First-principles data

With DFT (r2SCAN), we obtain for the (101) surface of Ca3Au3In (Pnma) (ending in 2 Au over Au) a surface energy of 0.84 J/m2.

With DFT (r2SCAN), we obtain for the (10-10) surface of η-MgZn2 (P63/mmc) (ending in Mg2Zn over 2 Zn) a surface energy of 0.92 J/m2.

Calculations on Ba<sub>2</sub>FeSbS<sub>5</sub> (011) (#62) (terminated by BaS over SbS<sub>2</sub>) with r²SCAN+rVV10 yield a surface energy of 0.39 J/m2.

With DFT (r2SCAN), we obtain for aluminium antimonate (110) (#109) (terminated by 2 O over AlSb) a surface energy of 1.49 J/m2.

With DFT (r2SCAN), we obtain for LaCuZr<sub>2</sub>N<sub>4</sub> (100) (#63) (terminated by LaCuZr<sub>2</sub>N<sub>4</sub> over LaCuZr<sub>2</sub>N<sub>4</sub>) a surface energy of 1.82 J/m2.

Calculations on PbS<sub>3</sub> (100) (#11) (terminated by Pb over S) with r²SCAN+rVV10 yield a surface energy of 0.23 J/m2.

With DFT (r2SCAN), we obtain for Ba<sub>2</sub>P<sub>6</sub>O<sub>17</sub> (001) (#4) (terminated by half a plane of O over O, half a plane of P, O, O, half a plane of O and O) a surface energy of 0.54 J/m2.

With r²SCAN+rVV10, we obtain for hafnium molybdate (0001) (#164) (terminated by O over Mo) a surface energy of 0.25 J/m2.